Computed values

1T-tungsten(IV) selenide [P-3m1, no. 164] / r2SCAN+rVV10 / cell parameter a 3.315 Å / unit-cell parameter c 6.568 Å / crystallographic density Dx 9.078 g/cm3 / average nearest-neighbor distance 2.545 Å / average distance d_avg from W to the 6 nearest atoms 2.545 Å [expt.: WSe2 (hexagonal, P63/mmc): density = 9 g/cm³]
GaAl2N2As [P3m1], neutral N vacancy (site 1 of 4), 48-atom cell, from the pure elements / PET-OMat-S (machine-learned potential) / E_form 2.5 eV
Ti2NbSi2 [P4/mbm] / DFT-r2SCAN / cell parameter a 6.700 Å / unit-cell parameter c 3.422 Å / crystallographic density Dx 5.293 g/cm3 / average nearest-neighbor distance 2.506 Å / average distance d_avg from Nb to the 4 nearest atoms 2.646 Å
BaInGe [P3m1], (11-20) surface, 9.1 Å film / DFT-r2SCAN / electron work function 3.5 eV